Computed values

amorphous In-Ga-Zn-O (In:Ga:Zn = 4:1:1), O atom (bonded to 4 In at 2.06 to 2.47 Å), melt-quench model no. 1, without defects by HSE06 on r2SCAN geometries (remark: such values missed their lab check; a learned potential made the glass) -> ¹⁷O quadrupole coupling constant (C_Q) 3.79 MHz
amorphous In-Ga-Zn-O (In:Ga:Zn = 2:1:1), O atom (bonded to 4 In; 3.79 Å from the defect) at an O vacancy holding one H (charge -1; as H on metal; the missing O was bonded to 3 In and 1 Zn; nearest metals In at 2.0 Å, In at 2.1 Å, Zn at 2.3 Å, In at 2.5 Å and Zn at 3.3 Å) by r2SCAN (remark: such values missed their lab check; a learned potential made the glass; it may ionize in a larger cell; metals trap two of the electrons, and in HSE06 such forms are almost never as stable as charge +1; includes a lasting rearrangement of the glass; the sign means little, as η is near 1) -> ¹⁷O quadrupole coupling constant (C_Q) 2.29 MHz, asymmetry ηQ of the quadrupole coupling tensor 0.96
amorphous In-Ga-Zn-O (In:Ga:Zn = 2:2:1), O atom (bonded to 1 In and 2 Ga; 3.86 Å from the defect) at interstitial H (charge -1; as H on metal; nearest metals In at 1.7 Å, Ga at 2.5 Å, Ga at 2.6 Å, Zn at 3.2 Å and Ga at 3.3 Å) by r2SCAN (remark: such values missed their lab check; a learned potential made the glass; usually not the lowest form at this charge; includes a lasting rearrangement of the glass) -> ¹⁷O quadrupole coupling constant (C_Q) 4.67 MHz, asymmetry ηQ of the quadrupole coupling tensor 0.40
amorphous In-Zn oxide (In:Zn = 1:3), O atom (bonded to 4 Zn at 1.92 to 1.97 Å), defect-free, quenched sample 3 by HSE06 on r2SCAN geometries (remark: such values missed their lab check; a learned potential made the glass) -> ¹⁷O quadrupole coupling constant (C_Q) 1.27 MHz
low-density amorphous InGaZnO₄ (4.75 g/cm³), O atom (bonded to 1 In, 1 Ga and 1 Zn at 1.81 to 2.14 Å), melt-quench model no. 4, without defects by HSE06 on r2SCAN geometries (remark: such values missed their lab check; a learned potential made the glass) -> ¹⁷O quadrupole coupling constant (C_Q) 5.70 MHz
amorphous Ga₂O₃ (a-Ga₂O₃), O atom (bonded to 3 Ga; 3.09 Å from the defect) (the higher in coupling of 2 such) at an O vacancy (charge +2; the missing O was bonded to 3 Ga; nearest metals Ga at 2.6 Å, Ga at 2.8 Å, Ga at 2.8 Å, Ga at 3.0 Å and Ga at 3.2 Å) by HSE06 on r2SCAN geometries (remark: such values missed their lab check; a learned potential made the glass) -> ¹⁷O quadrupole coupling constant (C_Q) 7.35 MHz
amorphous In-Zn-O with In:Zn = 1:1, O atom (bonded to 1 In and 3 Zn; 3.32 Å from the defect) at interstitial H (charge -1; as H on metal; nearest metals Zn at 1.7 Å, Zn at 1.8 Å, In at 2.8 Å, Zn at 2.9 Å and Zn at 3.1 Å) by LAK on r2SCAN geometries (remark: such values missed their lab check; a learned potential made the glass; usually not the lowest form at this charge) -> ¹⁷O quadrupole coupling constant (C_Q) -1.56 MHz
amorphous In-Ga-Zn-O (In:Ga:Zn = 4:2:3), O atom (bonded to 2 In, 1 Ga and 1 Zn at 1.84 to 2.43 Å), melt-quench model no. 6, without defects by HSE06 on r2SCAN geometries (remark: such values missed their lab check; a learned potential made the glass) -> ¹⁷O quadrupole coupling constant (C_Q) 3.31 MHz